MACE-MPA-0 (machine-learned potential) run on Al2 N1 P1 [No. 25] finished: Debye temperature (elastic) = 601.8 K
SOGGA11 run on B1 C1 Co2 In2 Ni4 [No. 139] finished: D(E) averaged from about 0.2 eV below to about 0.2 eV above E_F = 0.731 states/eV per atom, spin polarisation in the vicinity of the Fermi level = -3.61 %, largest single-site spin moment (m_max) = 0.538 Bohr magnetons
HSE run on Cu2 Ga1 Ti1 [No. 225], on the lattice of TiCu2Al finished: D(E) averaged from about 0.2 eV below to about 0.2 eV above E_F = 0.324 states/eV per atom, mean magnitude of the group velocity on the Fermi surface = 6.604 10⁵ m/s
SevenNet-0 (machine-learned potential) run on Mo3 Nb5 [No. 65] finished: average volume per atom = 17.4 Å³ per atom
HSE run on Cu1 In1 S1 Se1 [No. 9] finished: formation enthalpy = -0.62 eV atom⁻¹
LDA run on CoPb2 [I4/mcm] finished: average volume per atom = 19.6 Å³ per atom
GGA-PBEsol run on Ca8SnGeP2 [I4/mmm] finished: softest optical mode frequency at q = 0 (negative if unstable) = 76.64 cm⁻¹
GGA-PBEsol run on Cu2 Mg3 Ni1 Y6 [No. 65], +1% biaxial strain in the (010) plane finished: softest optical mode frequency at q = 0 (negative if unstable) = 56.76 cm⁻¹
HSE12 run on Au1 S1 Te1 Y1 [No. 166] finished: computed direct band gap = 2.338 eV, harmonic mean of the directional hole effective masses = 0.599 m_0, Voigt–Reuss–Hill shear modulus = 18.44 GPa, aggregate Young's modulus Y (VRH) = 50.67 GPa, elastic modulus C11 = 90.76 GPa, elastic modulus C12 = 65.87 GPa
PET-OMAD-S (machine-learned potential) run on TaNbW2 [Fm-3m] finished: average volume per atom = 16.5 Å³ per atom
rigid-ion Morse (force field) run on lithium metastannate (Li2SnO3) [No. 65], +1.2% uniaxial strain along [100] finished: elastic strain energy = 1.267 meV/atom, uniaxial tensile stress (negative in compression) = 3.165 GPa
GGA-PBEsol run on Ca2 Cd1 Sr1 [No. 99] (remark: doubtful) finished: mean magnitude of the group velocity on the Fermi surface = 3.319 10⁵ m/s